Computed values

At the transition-state theory on rev-vdW-DF2//r2SCAN+rVV10 level, the reaction O-SiH(NMe2)2* + H2O → O-Si(NMe2)2(OH)* + H2 (co-reactant's ligand exchange; following O-H* + SiH(NMe2)3 → O-SiH(NMe2)2* + HNMe2; the grafted Si is bonded to one O of the surface) on OH-terminated α-cristobalite SiO2(101) with 4.9 OH nm⁻² as single silanols (simulation cell of area 1.63 nm²) (remark: r2SCAN+rVV10 missed its lab check on barriers; a higher saddle may lie on the way) shows a log_10 r for barrier crossing from the gas phase (r in s⁻¹ per unoccupied site, p = 1 Torr, T = 100 °C) of -11.1, a log_10 r for barrier crossing from the gas phase (r in s⁻¹ per unoccupied site, p = 1 Torr, T = 200 °C) of -8.5, a log_10 r for barrier crossing from the gas phase (r in s⁻¹ per unoccupied site, p = 1 Torr, T = 300 °C) of -6.8, a log_10 r for barrier crossing from the gas phase (r in s⁻¹ per unoccupied site, p = 1 Torr, T = 400 °C) of -5.6, a log10 of the rate constant (s⁻¹) for reaction from the adsorbed state at 100 °C of -8.1 and a log10 of the rate constant (s⁻¹) for reaction from the adsorbed state at 200 °C of -3.9.